Calculated properties

* HfTi3C4 [C2/m]: GFN1-xTB (tight binding) bulk modulus B0 227 GPa
* PbGeSi₂O₈ [C2/m]: SevenNet-0 (machine-learned potential) bulk modulus B0 228 GPa
* ErVC2 [R-3m]: SevenNet-0 (machine-learned potential) bulk modulus B0 194 GPa
* 1T-vanadium dichloride: PBE+D3(BJ) (remark: not the ground state) bulk modulus B0 28 GPa [measured: bulk modulus 22.5 GPa]
* MgAl₂As₂ [R3̄m]: PET-MAD-S 1.6 (machine-learned potential) bulk modulus B0 66 GPa
* Nb₂CoGaS₂ [Pm]: PET-OMat-S (machine-learned potential) bulk modulus B0 136 GPa
* RuCoNi₂ [R3̄m]: PET-OMat-S (machine-learned potential) bulk modulus B0 215 GPa
* Mg2SnSiO6 [R3]: r2SCAN bulk modulus B0 176 GPa
* Rb2MgZnF6 [P4/mmm]: PET-MAD-S 1.6+D3(BJ) (machine-learned potential) bulk modulus B0 80 GPa
* MnFe₃ [Pm3̄m]: MEAM (force field) bulk modulus B0 164 GPa
* Zn₂SnGeO₆ [R3]: SevenNet-0 (machine-learned potential) bulk modulus B0 183 GPa
* ErZrC2 [R-3m]: SevenNet-0 (machine-learned potential) bulk modulus B0 184 GPa
* CoAgCu [Imm2]: EAM (force field) bulk modulus B0 134 GPa
* Li₂VNbO₆ [R3̄]: SevenNet-l3i5 (machine-learned potential) bulk modulus B0 138 GPa
* LaGa₃ [Pm3̄m]: r2SCAN bulk modulus B0 62 GPa
* Ta₅NbC₆ [Pmmm]: PET-MAD-S 1.6 (machine-learned potential) bulk modulus B0 250 GPa
* ScIn₃Al₂N₆ [P3m1]: PET-OMAD-S (machine-learned potential) bulk modulus B0 151 GPa
* 4H diamond (C) [P63/mmc]: r2SCAN bulk modulus B0 452 GPa [measured: C (diamond, Fd-3m): bulk modulus 443 GPa (polycrystal, CVD diamond)]
* molybdenum: r2SCAN bulk modulus B0 273 GPa [measured: bulk modulus 272 GPa]
* ruthenium diselenide [Pnnm]: PBE+D3(BJ) bulk modulus B0 144 GPa
* HfSn₂GeO₈ [Cm]: SevenNet-0 (machine-learned potential) bulk modulus B0 151 GPa
* Ni₂Cu₃Al₃ [P6̄m2]: EAM (force field) bulk modulus B0 104 GPa
* CoAg [P6̄m2]: PET-OMat-S (machine-learned potential) bulk modulus B0 125 GPa
* KMg₂Ga [F4̄3m]: PET-MAD-S 1.6 (machine-learned potential) bulk modulus B0 24 GPa